Calculations on an amorphous Ti0.50Si0.50 contact on Si (sample 1) with Sb in place of the Si atom at site 8 in the film (adjacent to 7 Ti and 1 Si) with HSE06 with spin–orbit coupling yield an E_seg relative to the bulk of -0.12 eV and a shift in the Schottky barrier for electrons of -0.022 eV. Calculations on an amorphous Ti0.50(Si,Ge)0.50 contact on Si0.5Ge0.5 (sample 4) with the Ge atom at site 2 of layer 1 (coordinated to 2 Ti, 2 Ge and 2 Si) replaced by B with r2SCAN (VASP, relaxed, k points: 4) yield an E_seg relative to the bulk of -0.05 eV, a shift in the Schottky barrier for electrons of 0.066 eV and a dopant-induced volume change of -12.2 Å^3. Calculations on an amorphous Ti0.50Si0.50 contact on Si (sample 1) with S in place of the Si atom at site 2 in the film (adjacent to 5 Ti and 3 Si) with r2SCAN (our DFT code, on VASP's structure, k points: 4) yield an E_seg relative to the bulk of -1.78 eV and a shift in the Schottky barrier for electrons of 0.072 eV. With r2SCAN (our DFT code, unrelaxed, k points: 4), we obtain for B-doped a-Ti0.50Si0.50/Si contact sample 14 (dopant on Si site 4, layer 2, coordination: 3 Ti + 3 Si) an E_seg relative to the bulk of -0.72 eV and a shift in the Schottky barrier for electrons of 0.112 eV. With HSE06 with spin–orbit coupling, we obtain for As for Si in plane 3 (site 1, with 2 Ge and 2 Si as neighbours) at a contact of amorphous Ti0.50(Si,Ge)0.50 on Si0.5Ge0.5, sample 1 an E_seg relative to the bulk of -0.59 eV and a shift in the Schottky barrier for electrons of -0.644 eV. Calculations on In_Si at the a-Ti0.33Si0.67/Si contact (plane 2, site 1, 4 Si neighbours, sample 2) with r2SCAN (our DFT code, on VASP's structure, spin orbit: False) yield an E_seg relative to the bulk of -0.5 eV and a shift in the Schottky barrier for electrons of 0.088 eV. Calculations on an amorphous Ti0.50Si0.50 contact on Si (sample 8) with P in place of the Si atom at site 2 in the film (adjacent to 2 Ti and 4 Si) with r2SCAN (our DFT code, on VASP's structure, k points: 4) yield an E_seg relative to the bulk of -0.66 eV and a shift in the Schottky barrier for electrons of 0.07 eV. Calculations on the a-Ti0.50(Si,Ge)0.50/Si0.5Ge0.5 interface with P replacing Ge at site 3 of the amorphous film (5 Ti and 2 Ge neighbours, sample 3) with HSE06 with spin–orbit coupling yield an E_seg relative to the bulk of -1.85 eV and a shift in the Schottky barrier for electrons of 0.169 eV. With HSE06 with spin–orbit coupling, we obtain for an amorphous Ti0.33(Si,Ge)0.67 contact on Si0.5Ge0.5 (sample 2) with the Ge atom at site 3 of layer 1 (coordinated to 1 Ti, 2 Ge and 1 Si) replaced by Ga an E_seg relative to the bulk of -0.4 eV and a shift in the Schottky barrier for electrons of 0.157 eV. Calculations on Sb substituting for Si in atomic plane 1 of the interface between amorphous Ti0.50(Si,Ge)0.50 and Si0.5Ge0.5 (site 2, coordinated by 2 Ge and 2 Si, sample 11) with r2SCAN (VASP, relaxed, k points: 4, spin orbit: False) yield an E_seg relative to the bulk of -1.04 eV, a shift in the Schottky barrier for electrons of -0.500 eV and a dopant-induced volume change of 10.1 Å^3. Calculations on substitutional Al on Si site 1 (1 Ge and 3 Si neighbours) in plane 3 of the a-Ti0.50(Si,Ge)0.50/Si0.5Ge0.5 contact (wide sample 3) with r2SCAN (VASP, unrelaxed) yield an E_seg relative to the bulk of -0.14 eV and a shift in the Schottky barrier for electrons of 0.199 eV. With HSE06 with spin–orbit coupling, we obtain for As_Si at the a-Ti0.50Si0.50/Si contact (plane 4, site 1, 4 Si neighbours, sample 14) an E_seg relative to the bulk of -0.44 eV and a shift in the Schottky barrier for electrons of -0.514 eV. With HSE06 with spin–orbit coupling, we obtain for S substituting for Si in atomic plane 4 of the interface between amorphous Ti0.50(Si,Ge)0.50 and Si0.5Ge0.5 (site 2, coordinated by 2 Ge and 2 Si, sample 13) an E_seg relative to the bulk of -1.56 eV and a shift in the Schottky barrier for electrons of -0.820 eV. Calculations on B-doped a-Hf0.50Si0.50/Si contact sample 4 (dopant on Si site 2, layer 1, coordination: 1 Hf + 3 Si) with r2SCAN (our DFT code, unrelaxed, k points: 4, spin orbit: False) yield an E_seg relative to the bulk of -0.66 eV and a shift in the Schottky barrier for electrons of 0.053 eV. Calculations on Se substituting for Si in atomic plane 3 of the interface between amorphous Ti0.33(Si,Ge)0.67 and Si0.5Ge0.5 (site 1, coordinated by 3 Ge and 1 Si, sample 4) with r2SCAN (our DFT code, on VASP's structure, k points: 4) yield an E_seg relative to the bulk of -1.18 eV and a shift in the Schottky barrier for electrons of -0.544 eV. With HSE06 with spin–orbit coupling, we obtain for In for Ge in plane 3 (site 3, with 2 Ge and 2 Si as neighbours) at a contact of amorphous Ti0.50(Si,Ge)0.50 on Si0.5Ge0.5, sample 10 an E_seg relative to the bulk of -0.67 eV and a shift in the Schottky barrier for electrons of 0.300 eV. Calculations on Se_Si at the a-Ti0.50Si0.50/Si contact (plane 3, site 1, 4 Si neighbours, sample 14) with HSE06 with spin–orbit coupling (remark: the film changed) yield an E_seg relative to the bulk of -1.51 eV and a shift in the Schottky barrier for electrons of -0.140 eV. With HSE06 with spin–orbit coupling, we obtain for C in a void of the film (site 3, with 1 Ti and 4 Ge as neighbours) at a contact of amorphous Ti0.50(Si,Ge)0.50 on Si0.5Ge0.5, sample 16 an E_seg relative to the bulk of 0.35 eV and a shift in the Schottky barrier for electrons of 0.08 eV. With r2SCAN (VASP, relaxed, k points: 4, spin orbit: False), we obtain for Sn substituting for Si in atomic plane 3 of the interface between amorphous Ti0.33(Si,Ge)0.67 and Si0.5Ge0.5 (site 2, coordinated by 1 Ge and 3 Si, sample 4) an E_seg relative to the bulk of -0.11 eV, a shift in the Schottky barrier for electrons of 0.011 eV and a dopant-induced volume change of 7.98 Å^3. With HSE06 with spin–orbit coupling, we obtain for Al for Si in the film (site 20, with 6 Ti and 4 Si as neighbours) at a contact of amorphous Ti0.50Si0.50 on Si, wide sample 3 an E_seg relative to the bulk of -1.14 eV and a shift in the Schottky barrier for electrons of 0.008 eV. With HSE06 with spin–orbit coupling, we obtain for B-doped a-Ni0.50Si0.50/Si contact sample 3 (dopant on Si site 2, layer 1, coordination: 1 Ni + 3 Si) an E_seg relative to the bulk of 0.15 eV and a shift in the Schottky barrier for electrons of 0.165 eV. With r2SCAN (VASP, unrelaxed, k points: 2), we obtain for Ga for Si in plane 3 (site 2, with 4 Si as neighbours) at a contact of amorphous Ti0.50Si0.50 on Si, sample 1 an E_seg relative to the bulk of -0.52 eV and a shift in the Schottky barrier for electrons of 0.420 eV. With HSE06 with spin–orbit coupling, we obtain for As_Ge at the a-Ti0.50Ge0.50/Ge contact (plane 2, site 2, 4 Ge neighbours, sample 1) an E_seg relative to the bulk of -0.68 eV and a shift in the Schottky barrier for electrons of -0.230 eV. Calculations on S-doped a-Co0.50Si0.50/Si contact sample 2 (dopant on Si site 4, layer 2, coordination: 1 Co + 4 Si) with r2SCAN (VASP, relaxed, cells: 2) yield an E_seg relative to the bulk of -1.77 eV, a shift in the Schottky barrier for electrons of -0.450 eV and a dopant-induced volume change of 5.67 Å^3.